Simulation summary

In the lab, unstrained Pd (Fm-3m) shows a plasma energy of 5.5 eV. With rSCAN, we obtain for Pd (space group Fm-3m) (+2.4% uniaxial strain along [110]) a density of states within about 0.2 eV of the Fermi energy of 2.134 states/eV per atom, a Fermi velocity averaged over the Fermi surface of 2.956 10⁵ m/s, an intraband plasma frequency ω_p (isotropic average) of 7.354 eV, a ⟨ρλ⟩ (orientational average) of 4.334 10⁻¹⁶ Ω m², an E_strain of 2.633 meV/atom and a longitudinal stress in uniaxial tension (+) or compression (−) of 2.077 GPa.

Calculations on CsKIn2Pb2 (space group P4mm) with hybrid DFT (HSE06) yield a lowest ω_opt(Γ) (< 0 if imaginary) of 22.48 cm-1.

Calculations on Sc2LaAl9 (space group R-3m) with OFR2 (remark: doubtful: it includes the strain energy of another functional's geometry) yield a formation energy of -0.39 eV per atom.

Calculations on Sr3Al2SnGe (space group Imm2) with hybrid DFT (HSE06) yield a formation energy of -0.55 eV per atom.

With hybrid DFT (HSE06), we obtain for CuTiGe (space group I4/mmm) a volume per atom of 14.5 A^3/atom.

Calculations on BaSrCuZn (space group R3m) with DFT (r2SCAN) yield a crystallographic density D_x of 4.159 g cm⁻³, an average nearest-neighbour interatomic distance of 2.942 Å, a lattice parameter a of 4.461 Å, a length of lattice vector c of 24.60 Å and an avg. NN distance at the Cu site (3 neighbors) of 2.576 Å.

With PET-MAD-S 1.6 (machine-learned potential), we obtain for Ca3SiO (space group Imma) ((001) in-plane biaxial strain of +2%) a lowest ω_opt(Γ) (< 0 if imaginary) of -36.05 cm-1.

With DFT (LDA), we obtain for Sn3TeSe5 (space group R3) ((0001) in-plane biaxial strain of -1.5%) an E_strain of 3.951 meV/atom and a half-trace of the in-plane stress tensor (compression negative) of -1.675 GPa.

Calculations on SrYAu2Ga2 (space group P-3m1) with DFT (PBEsol) (remark: without LO-TO splitting) yield a highest-frequency Γ mode without LO–TO splitting of 190 cm-1.

With vdW-DF-cx, we obtain for IrIn2 (space group I4/mcm) a volume per atom of 19.8 A^3/atom.

With DFT (r2SCAN), we obtain for InAl2P3 (space group I-4m2) a calculated minimum direct band gap of 2.123 eV.

With DFT (PBEsol), we obtain for InAl2P2As (space group P3m1) a hole effective mass m_h* harmonically averaged over directions of 0.222 m_e, a Voigt–Reuss–Hill shear modulus of 37.65 GPa, a modulus of elasticity (Hill average) of 96.61 GPa, an elastic stiffness c11 of 130.9 GPa and an elastic stiffness c12 of 48.30 GPa.